First-principles data

| Formula | Space group | System | Theory | Remark | Result | observed |
|---|---|---|---|---|---|---|
| Cd2HgS2Se | Imm2, orthorhombic | - | PET-MAD-S 1.6 (machine-learned potential) | - | compression modulus 55 GPa | - |
| BiBO3 | P2_1/c, monoclinic | Se on the O site (site 1 of 3), site fraction 1/24 | PBEsol | - | substitution energy 4.03 eV | - |
| TiTe4 | P4/mcc | (110) surface, 9.1 Å film | HSE06 | - | calculated bandgap energy 0.50 eV | - |
| Tl2ZrBr6 | C2/m | - | PBEsol | without LO-TO splitting | ω_max(Γ) 222 cm^-1 | - |
| PbSe (lead selenide) | P6_3/mmc, hexagonal | (11-20) surface, 4.2 Å thick film | sX-LDA | - | electron affinity 3.73 eV | PbSe (Fm-3m): electron affinity 4.2 eV |
| Sb2SSe2 | Cm | - | PET-OMat-S+D3(BJ) (machine-learned potential) | - | compression modulus 37 GPa | - |
| In4GaAs2Sb3(100) slab | I-4m2, tetragonal | 4.4 Å thick film | AM05 | - | IP 4.56 eV | - |
| Cu4Ga3AlO8 (copper gallium aluminum oxide) | P2/m, monoclinic | neutral Al on the Ga site (site 2 of 3), cell size N_atoms = 32 | PBEsol | - | calculated largest spacing between adjacent energy levels near the Fermi level 1.232 eV; calculated HOMO-LUMO gap 1.232 eV | - |
| BaPdIn intermetallic | C2/m, monoclinic | (001) surface, 11.4 Å thick film | HSE06 | - | work function 2.19 eV | - |
| Pd20Zn3Cd intermetallic | I4/mmm, tetragonal | - | r²SCAN | - | mass density 11.30 g/cm3; average distance from each atom to its closest neighbor 2.703 Å; lattice parameter a 5.627 Å; unit-cell parameter c 22.62 Å; average nearest-neighbor distance around Zn (CN = 12) 2.710 Å; average nearest-neighbor distance around Cd (CN = 12) 2.736 Å | - |
| Sr3Ni4Cu4 intermetallic | I-42m, tetragonal | Ca on the Sr site, site fraction 1/9 | PBEsol | doubtful: the average over energy may be far from the value at the Fermi level itself, and can even change the other way | DOS within ~0.4 eV of EF 0.766 states/eV per atom | - |
| NaScIn2Cl6 (sodium scandium indium chloride) | R3, rhombohedral | Cd on the In site (site 2 of 2), site fraction 1/8 | r²SCAN+rVV10 | doubtful | substitution energy 1.20 eV | - |
| PdNi2S4 (palladium nickel sulfide) | I4_1/amd, tetragonal | - | WC | - | DOS within ~0.4 eV of EF 0.552 states/eV per atom | - |
| Cu3SbS4 | P-43m, cubic | W on the Sb site, site fraction 1/4 | PBEsol | - | DOS within ~0.4 eV of EF 0.291 states/eV per atom | - |
| Zr2InSn | P4/mmm | neutral Sn vacancy, 32-atom cell | PBEsol | - | DOS within ~0.4 eV of EF 0.641 states/eV per atom | - |
| Ga4Se3S | Cm, monoclinic | - | LDA | - | conduction-band effective mass 0.13 mₑ | - |
| CrSb3Se4S4 | C2/m, monoclinic | - | LDA | - | DOS within ~0.4 eV of EF 0.317 states/eV per atom; spin polarisation in the vicinity of the Fermi level -3.75 %; maximum local spin moment 2.103 Bohr magnetons | - |
| Sc3Pd2In3 intermetallic | P-62m, hexagonal | Zn on the In site, site fraction 1/9 | r²SCAN+rVV10 | doubtful: the average over energy may be far from the value at the Fermi level itself, and can even change the other way | DOS within ~0.4 eV of EF 0.556 states/eV per atom | - |
| Ti5V3Al2N6 (titanium vanadium aluminum nitride) | P3m1, trigonal | - | PET-OMat-S (machine-learned potential) | - | compression modulus 201 GPa | - |
| Sc2AlSi2 | P4/mbm | - | BLYP | - | DOS within ~0.2 eV of EF 0.330 states/eV per atom | - |
| K2Po | Fm-3m, cubic | - | PET-MAD-S 1.6 (machine-learned potential) | - | longitudinal wave velocity of the polycrystalline aggregate 2.529 km s⁻¹; vt (polycrystal) 1.427 km s⁻¹; θD from elastic constants 130.0 K | - |
| Ga2STe2(100) slab | Imm2, orthorhombic | 8.2 Å thick film | r²SCAN | - | electron affinity 3.92 eV | - |
| Ru2B3 | P63/mmc | Ge substituting for Ru, 1 in 16 | PBEsol | - | DOS within ~0.4 eV of EF 0.265 states/eV per atom | - |
| YScSe2 (yttrium scandium selenide) | R3m, rhombohedral | - | HSE06 | doubtful: it includes the strain energy of another functional's geometry | formation enthalpy -1.88 eV atom⁻¹ | - |